Calculated properties

a bilayer of ZrSSe (Se-Zr-S from the bottom) on ZrSe2 with its upper layer shifted 5/6 of the cell's long diagonal from AbC CbA stacking, sites lettered from the bottom, anions in capitals, strained to a common lattice, AbC AcB is at 1/3 by r2SCAN+rVV10 (remark: not checked against measurements) -> energy referenced to the AbC AcB stacking order 42.77 meV per unit cell, interlayer spacing d (between the facing atomic planes) 3.460 Å, electrostatic potential offset between vacuum plateaus (top minus bottom) 73.4 mV